We ran DFT (r2SCAN) on ThMgSbN (P4/nmm) (temperature: 300) and found that its r2SCAN Boltzmann-transport lattice thermal conductivity κ$_l$ along the best-conducting direction at 300 K is 9.46 W m⁻¹ K⁻¹, its directionally averaged lattice thermal conductivity κ$_l$ at 300 K for a monoisotopic composition (Peierls–Boltzmann equation, r2SCAN) is 7.37 W m⁻¹ K⁻¹, its four-phonon (4ph) share of scattering among the phonons responsible for heat transport at 300 K from the Peierls–Boltzmann equation in r2SCAN is 7.4 %, its cutoff MFP giving half of the total lattice thermal conductivity at 300 K by the BTE with the r2SCAN meta-GGA is 26.8 nm, its lattice thermal conductivity κ$_a$ at 300 K from r2SCAN BTE calculations is 9.46 W m⁻¹ K⁻¹ and its r2SCAN lattice thermal conductivity κ$_L$ in the b direction at 300 K from the phonon Boltzmann equation is 9.46 W m⁻¹ K⁻¹.
We ran r²SCAN+rVV10 on Cu$_2$HgSSiTe$_3$ (Cm, no. 8) and found that its r2SCAN Boltzmann-transport lattice thermal conductivity κ$_l$ along the best-conducting direction at 300 K is 1.48 W m⁻¹ K⁻¹.
We ran DFT (r2SCAN) on BaW6O12 (R-3) (temperature: 300, grain: 50) and found that its r2SCAN Boltzmann-transport lattice thermal conductivity κ$_l$ along the best-conducting direction at 300 K is 5.49 W m⁻¹ K⁻¹, its directionally averaged lattice thermal conductivity κ$_l$ at 300 K for a monoisotopic composition (Peierls–Boltzmann equation, r2SCAN) is 4.36 W m⁻¹ K⁻¹, its four-phonon (4ph) share of scattering among the phonons responsible for heat transport at 300 K from the Peierls–Boltzmann equation in r2SCAN is 6.2 %, its cutoff MFP giving half of the total lattice thermal conductivity at 300 K by the BTE with the r2SCAN meta-GGA is 53.1 nm, its lattice thermal conductivity κ$_a$ at 300 K from r2SCAN BTE calculations is 3.76 W m⁻¹ K⁻¹ and its r2SCAN lattice thermal conductivity κ$_L$ in the b direction at 300 K from the phonon Boltzmann equation is 3.76 W m⁻¹ K⁻¹.
When Mo$_2$O$_{11}$P$_2$ (Fmm2, no. 42) (temperature: 300) is calculated with DFT (r2SCAN), the r2SCAN Boltzmann-transport lattice thermal conductivity κ$_l$ along the best-conducting direction at 300 K is 2.82 W m⁻¹ K⁻¹, the directionally averaged lattice thermal conductivity κ$_l$ at 300 K for a monoisotopic composition (Peierls–Boltzmann equation, r2SCAN) is 1.85 W m⁻¹ K⁻¹, the four-phonon (4ph) share of scattering among the phonons responsible for heat transport at 300 K from the Peierls–Boltzmann equation in r2SCAN is 34.8 %, the cutoff MFP giving half of the total lattice thermal conductivity at 300 K by the BTE with the r2SCAN meta-GGA is 1.9 nm, the lattice thermal conductivity κ$_a$ at 300 K from r2SCAN BTE calculations is 2.82 W m⁻¹ K⁻¹ and the r2SCAN lattice thermal conductivity κ$_L$ in the b direction at 300 K from the phonon Boltzmann equation is 1.42 W m⁻¹ K⁻¹.
We ran r²SCAN+rVV10 on Mg$_3$Se$_2$Te (Cc, no. 9) and found that its r2SCAN Boltzmann-transport lattice thermal conductivity κ$_l$ along the best-conducting direction at 300 K is 10.27 W m⁻¹ K⁻¹.
When Cu$_6$Mn$_2$S$_5$ (Cc, no. 9) (temperature: 300) is calculated with DFT (r2SCAN) (remark: without scattering by spins), the r2SCAN Boltzmann-transport lattice thermal conductivity κ$_l$ along the best-conducting direction at 300 K is 1.04 W m⁻¹ K⁻¹, the directionally averaged lattice thermal conductivity κ$_l$ at 300 K for a monoisotopic composition (Peierls–Boltzmann equation, r2SCAN) is 0.94 W m⁻¹ K⁻¹, the lattice thermal conductivity κ$_a$ at 300 K from r2SCAN BTE calculations is 1.04 W m⁻¹ K⁻¹, the r2SCAN lattice thermal conductivity κ$_L$ in the b direction at 300 K from the phonon Boltzmann equation is 1.02 W m⁻¹ K⁻¹ and the phonon thermal conductivity along the c axis at 300 K from r2SCAN Boltzmann transport calculations is 0.75 W m⁻¹ K⁻¹.
We ran r²SCAN+rVV10 on HNOSn (Cmc2$_1$, no. 36) (temperature: 300) and found that its r2SCAN Boltzmann-transport lattice thermal conductivity κ$_l$ along the best-conducting direction at 300 K is 45.51 W m⁻¹ K⁻¹, its directionally averaged lattice thermal conductivity κ$_l$ at 300 K for a monoisotopic composition (Peierls–Boltzmann equation, r2SCAN) is 34.16 W m⁻¹ K⁻¹, its four-phonon (4ph) share of scattering among the phonons responsible for heat transport at 300 K from the Peierls–Boltzmann equation in r2SCAN is 5.0 %, its cutoff MFP giving half of the total lattice thermal conductivity at 300 K by the BTE with the r2SCAN meta-GGA is 120.2 nm, its lattice thermal conductivity κ$_a$ at 300 K from r2SCAN BTE calculations is 45.51 W m⁻¹ K⁻¹ and its r2SCAN lattice thermal conductivity κ$_L$ in the b direction at 300 K from the phonon Boltzmann equation is 7.85 W m⁻¹ K⁻¹.
We ran DFT (r2SCAN) on beta-B$_2$HfO$_5$ (temperature: 300) and found that its r2SCAN Boltzmann-transport lattice thermal conductivity κ$_l$ along the best-conducting direction at 300 K is 15.84 W m⁻¹ K⁻¹, its directionally averaged lattice thermal conductivity κ$_l$ at 300 K for a monoisotopic composition (Peierls–Boltzmann equation, r2SCAN) is 13.29 W m⁻¹ K⁻¹, its four-phonon (4ph) share of scattering among the phonons responsible for heat transport at 300 K from the Peierls–Boltzmann equation in r2SCAN is 2.1 %, its cutoff MFP giving half of the total lattice thermal conductivity at 300 K by the BTE with the r2SCAN meta-GGA is 132.6 nm, its lattice thermal conductivity κ$_a$ at 300 K from r2SCAN BTE calculations is 14.06 W m⁻¹ K⁻¹ and its r2SCAN lattice thermal conductivity κ$_L$ in the b direction at 300 K from the phonon Boltzmann equation is 11.83 W m⁻¹ K⁻¹.
When O$_2$Sc$_2$Te (P$\bar{3}$m1, no. 164) (temperature: 300) is calculated with DFT (r2SCAN) (remark: without scattering by electrons), the r2SCAN Boltzmann-transport lattice thermal conductivity κ$_l$ along the best-conducting direction at 300 K is 8.95 W m⁻¹ K⁻¹, the directionally averaged lattice thermal conductivity κ$_l$ at 300 K for a monoisotopic composition (Peierls–Boltzmann equation, r2SCAN) is 8.37 W m⁻¹ K⁻¹, the lattice thermal conductivity κ$_a$ at 300 K from r2SCAN BTE calculations is 8.95 W m⁻¹ K⁻¹, the r2SCAN lattice thermal conductivity κ$_L$ in the b direction at 300 K from the phonon Boltzmann equation is 8.95 W m⁻¹ K⁻¹ and the phonon thermal conductivity along the c axis at 300 K from r2SCAN Boltzmann transport calculations is 6.80 W m⁻¹ K⁻¹.
When Al$_2$CCaO$_2$ (P$\bar{3}$m1, no. 164) (temperature: 300) is calculated with DFT (r2SCAN), the r2SCAN Boltzmann-transport lattice thermal conductivity κ$_l$ along the best-conducting direction at 300 K is 26.03 W m⁻¹ K⁻¹, the directionally averaged lattice thermal conductivity κ$_l$ at 300 K for a monoisotopic composition (Peierls–Boltzmann equation, r2SCAN) is 26.23 W m⁻¹ K⁻¹, the four-phonon (4ph) share of scattering among the phonons responsible for heat transport at 300 K from the Peierls–Boltzmann equation in r2SCAN is 5.0 %, the cutoff MFP giving half of the total lattice thermal conductivity at 300 K by the BTE with the r2SCAN meta-GGA is 44.2 nm, the lattice thermal conductivity κ$_a$ at 300 K from r2SCAN BTE calculations is 26.03 W m⁻¹ K⁻¹ and the r2SCAN lattice thermal conductivity κ$_L$ in the b direction at 300 K from the phonon Boltzmann equation is 26.03 W m⁻¹ K⁻¹.
We ran DFT (r2SCAN) on GaAl3As4 (I-42m) and found that its r2SCAN Boltzmann-transport lattice thermal conductivity κ$_l$ along the best-conducting direction at 300 K is 47.85 W m⁻¹ K⁻¹.
We ran DFT (r2SCAN) on AsGaGe$_6$ (I$\bar{4}$2m, no. 121) (temperature: 300) and found that its r2SCAN Boltzmann-transport lattice thermal conductivity κ$_l$ along the best-conducting direction at 300 K is 36.55 W m⁻¹ K⁻¹, its directionally averaged lattice thermal conductivity κ$_l$ at 300 K for a monoisotopic composition (Peierls–Boltzmann equation, r2SCAN) is 38.33 W m⁻¹ K⁻¹, its four-phonon (4ph) share of scattering among the phonons responsible for heat transport at 300 K from the Peierls–Boltzmann equation in r2SCAN is 7.8 %, its cutoff MFP giving half of the total lattice thermal conductivity at 300 K by the BTE with the r2SCAN meta-GGA is 219.9 nm, its lattice thermal conductivity κ$_a$ at 300 K from r2SCAN BTE calculations is 36.55 W m⁻¹ K⁻¹ and its r2SCAN lattice thermal conductivity κ$_L$ in the b direction at 300 K from the phonon Boltzmann equation is 36.55 W m⁻¹ K⁻¹.
We ran DFT (r2SCAN) on alpha-RuP4 (P21/c) (temperature: 300) and found that its r2SCAN Boltzmann-transport lattice thermal conductivity κ$_l$ along the best-conducting direction at 300 K is 25.28 W m⁻¹ K⁻¹, its directionally averaged lattice thermal conductivity κ$_l$ at 300 K for a monoisotopic composition (Peierls–Boltzmann equation, r2SCAN) is 23.13 W m⁻¹ K⁻¹, its four-phonon (4ph) share of scattering among the phonons responsible for heat transport at 300 K from the Peierls–Boltzmann equation in r2SCAN is 3.5 %, its cutoff MFP giving half of the total lattice thermal conductivity at 300 K by the BTE with the r2SCAN meta-GGA is 90.8 nm, its lattice thermal conductivity κ$_a$ at 300 K from r2SCAN BTE calculations is 21.25 W m⁻¹ K⁻¹ and its r2SCAN lattice thermal conductivity κ$_L$ in the b direction at 300 K from the phonon Boltzmann equation is 20.59 W m⁻¹ K⁻¹.
When Mo$_6$O$_{12}$Pb (R$\bar{3}$, no. 148) (temperature: 300) is calculated with DFT (r2SCAN), the r2SCAN Boltzmann-transport lattice thermal conductivity κ$_l$ along the best-conducting direction at 300 K is 4.72 W m⁻¹ K⁻¹, the directionally averaged lattice thermal conductivity κ$_l$ at 300 K for a monoisotopic composition (Peierls–Boltzmann equation, r2SCAN) is 3.38 W m⁻¹ K⁻¹, the four-phonon (4ph) share of scattering among the phonons responsible for heat transport at 300 K from the Peierls–Boltzmann equation in r2SCAN is 6.6 %, the cutoff MFP giving half of the total lattice thermal conductivity at 300 K by the BTE with the r2SCAN meta-GGA is 19.0 nm, the lattice thermal conductivity κ$_a$ at 300 K from r2SCAN BTE calculations is 2.68 W m⁻¹ K⁻¹ and the r2SCAN lattice thermal conductivity κ$_L$ in the b direction at 300 K from the phonon Boltzmann equation is 2.68 W m⁻¹ K⁻¹.
We ran DFT (r2SCAN) on PtSe (P4$_2$/m, no. 84) (temperature: 300) and found that its r2SCAN Boltzmann-transport lattice thermal conductivity κ$_l$ along the best-conducting direction at 300 K is 18.33 W m⁻¹ K⁻¹, its directionally averaged lattice thermal conductivity κ$_l$ at 300 K for a monoisotopic composition (Peierls–Boltzmann equation, r2SCAN) is 17.55 W m⁻¹ K⁻¹, its four-phonon (4ph) share of scattering among the phonons responsible for heat transport at 300 K from the Peierls–Boltzmann equation in r2SCAN is 12.2 %, its cutoff MFP giving half of the total lattice thermal conductivity at 300 K by the BTE with the r2SCAN meta-GGA is 205.7 nm, its lattice thermal conductivity κ$_a$ at 300 K from r2SCAN BTE calculations is 18.33 W m⁻¹ K⁻¹ and its r2SCAN lattice thermal conductivity κ$_L$ in the b direction at 300 K from the phonon Boltzmann equation is 18.33 W m⁻¹ K⁻¹.
When rock-salt indium nitride (Fm$\bar{3}$m, no. 225) is calculated with DFT (r2SCAN), the r2SCAN Boltzmann-transport lattice thermal conductivity κ$_l$ along the best-conducting direction at 300 K is 14.48 W m⁻¹ K⁻¹.